- trigonal Ta4W2Ru3 (P-3m1): MS0 DOS near E_F (about ±0.2 eV) 0.869 states/eV per atom
- hexagonal ordered Mo0.75W0.25N (P-6m2), uniaxially strained by -0.8% along [11-20]: DFT-HSE06 volume 9.9 Å^3/atom
- HfCu2In (Fm-3m): PET-MAD-S 1.6 (machine-learned potential) volume 16.0 Å^3/atom
- tetragonal LuSeF (P4/nmm), lattice fixed to that of LaSeF: DFT-r2SCAN average nearest-neighbour interatomic distance 2.760 Å, average Lu-site bond length (4 nearest neighbors) 2.599 Å
- rhombohedral LaAlPAs (R3m): rev-vdW-DF2 min. optical phonon freq. at Γ (imag. as negative) -35.28 cm-1
- trigonal HfZrSnSe6 (P312), under biaxial strain of -1.5% in the (0001) plane: r2SCAN+D3(BJ) volume 25.5 Å^3/atom
- orthorhombic Ru2CuAl3 (Cmmm): DFT-PBEsol formation enthalpy -0.60 eV/atom
- BeNaAgSiSe4 (I-4): r2SCAN+D4 average electronic part of the relative permittivity 5.894, direction-averaged n(0) 2.428, birefringence (n_e − n_o) -0.126